Calculated properties

compound  case  method  remark  computed mean energy of the Sb p level in the gap above the valence band edge [eV]  computed Sb p gap-state band bottom, measured from the valence-band maximum [eV]  computed top of the antimony p in-gap level with respect to the valence-band top [eV]  occupation of the in-gap Sb p state [%]  fraction of the Sb p level in the band gap residing on Sb [%]
GaN:Sb (P6₃mc) with [Sb] = 6.1×10²⁰ cm⁻³ (1.39% of N sites)  neutral dopants arranged periodically, fixed undoped r2SCAN cell, without spin-orbit interaction  LAK on r²SCAN geometries  not checked against measurements  0.76  0.66  0.87  100  37